Computed values

r2SCAN with HSE06 band edges predicts that a Ni atom occupying a Zr lattice site in Pb₂ZrTiO₆ (#160) (growth conditions chosen to minimise the dopant's formation energy, chemical potentials of -1.31 eV (Ni) and -9.04 eV (Zr) referenced to the elements) (remark: not checked against measurements) has a formation energy ΔEf with the Fermi level at the center of the bandgap of -0.67 eV.
rev-vdW-DF2 with HSE06 band edges gives a W atom occupying an In lattice site in InAlP₂ (#115) (chemical potentials referenced to the elemental phases) (remark: not checked against measurements) a formation energy ΔEf with the Fermi level at the center of the bandgap of 2.75 eV and a preferred defect charge q with the electron chemical potential at mid-gap of 1 e.
r2SCAN with HSE06 band edges predicts that a Bi atom occupying a P lattice site in InAl₃P₄ (#215) (ordered alloy, chemical potentials referenced to the elemental phases) (remark: not checked against measurements) has a formation energy ΔEf with the Fermi level at the center of the bandgap of 2.01 eV and a preferred defect charge q with the electron chemical potential at mid-gap of 0.00 e.
r2SCAN+rVV10 with HSE06 band edges predicts that O on S's site in galena (PbS) (Fm-3m) (with the pure elements as reservoirs) (remark: not checked against measurements) has a formation energy ΔEf with the Fermi level at the center of the bandgap of -0.42 eV and a preferred defect charge q with the electron chemical potential at mid-gap of 0.00 e.
hybrid DFT (HSE06) gives a Pb atom occupying a Bi lattice site in rhombohedral Bi₂Se₃ (#166) (chemical potentials referenced to the elemental phases) (remark: not checked against measurements) a formation energy ΔEf with the Fermi level at the center of the bandgap of 0.04 eV, a preferred defect charge q with the electron chemical potential at mid-gap of -1 e, an E_form at the VBM (q = +1) of 0.39 eV and an E_form at the VBM (q = -1) of 0.46 eV.
r2SCAN+rVV10 with HSE06 band edges gives Ta at an interstitial site in rhombohedral Bi₂Te₃ (chemical potentials referenced to the elemental phases) (remark: a lower state may be missing; not checked against measurements) a formation energy ΔEf with the Fermi level at the center of the bandgap of 1.49 eV and a preferred defect charge q with the electron chemical potential at mid-gap of 3 e.
r2SCAN with HSE06 band edges predicts that Ag on In's site in wurtzite InN (P63mc) (with the pure elements as reservoirs) (remark: an unsure finite-size correction; not checked against measurements) has a formation energy ΔEf with the Fermi level at the center of the bandgap of 4.33 eV and a preferred defect charge q with the electron chemical potential at mid-gap of 1 e.
rev-vdW-DF2 with HSE06 band edges predicts that an Er atom occupying a Ge lattice site in orthorhombic GeSe (chemical potentials referenced to the elemental phases) (remark: the guest's 4f shell is frozen; not checked against measurements) has a formation energy ΔEf with the Fermi level at the center of the bandgap of -2.99 eV and a preferred defect charge q with the electron chemical potential at mid-gap of 1 e.
hybrid DFT (HSE06) gives an Ag atom occupying an Y lattice site in YAG (Y₃Al₅O₁₂) (chemical potentials referenced to the elemental phases) (remark: a hybrid suits this metal reservoir poorly; not checked against measurements) a formation energy ΔEf with the Fermi level at the center of the bandgap of 9.89 eV, a preferred defect charge q with the electron chemical potential at mid-gap of -2 e, an E_form at the VBM (q = +2) of 10.84 eV, an E_form at the VBM (q = +1) of 11.27 eV, an E_form at the VBM (q = 0) of 11.90 eV and an E_form at the VBM (q = -1) of 13.39 eV.
rev-vdW-DF2 with HSE06 band edges predicts that a Mn atom occupying a Hf lattice site in CdI2-type HfS₂ (chemical potentials referenced to the elemental phases) (remark: not checked against measurements) has a formation energy ΔEf with the Fermi level at the center of the bandgap of 3.40 eV and a preferred defect charge q with the electron chemical potential at mid-gap of 0.00 e.
hybrid DFT (HSE06) gives interstitial Si in Bi3SbTe6 (R-3m) (an ordered alloy, with the pure elements as reservoirs) (remark: a lower state may be missing; not checked against measurements) a formation energy ΔEf with the Fermi level at the center of the bandgap of 1.43 eV, a preferred defect charge q with the electron chemical potential at mid-gap of 4 e, an E_form at the VBM (q = +4) of -0.01 eV and an E_form at the VBM (q = +2) of 0.80 eV.
hybrid DFT (HSE06) gives a Cl atom occupying a Sb lattice site in Al₄Sb₃As (#215) (ordered alloy, chemical potentials referenced to the elemental phases) (remark: not checked against measurements) a formation energy ΔEf with the Fermi level at the center of the bandgap of 0.72 eV, a preferred defect charge q with the electron chemical potential at mid-gap of 0.00 e, an E_form at the VBM (q = +2) of -0.70 eV and an E_form at the VBM (q = 0) of 0.72 eV.